Simulation summary

Compound	Symmetry	System	Theory	Remark	Electron effective mass [electron masses]
AgGaP2S6	C2	-	rVV10	-	0.30
ScSb3STe5	Pm	-	r2SCAN+D3(BJ)	-	0.32
RbLiTeO4	I-4	-	AM05	-	0.72
NaNCO	R3m	pressure: 2.5 GPa	r2SCAN+rVV10	-	0.61
Ba2C3	Pnnm	-	r2SCAN	-	0.86
NaAg3SnSe4	P-43m	-	MS1	doubtful	0.28
NaTaF6	P42/mcm	-	mBEEF	doubtful	7.23
Rb4HClBr2	P2/m	-	HSE06	doubtful	1.27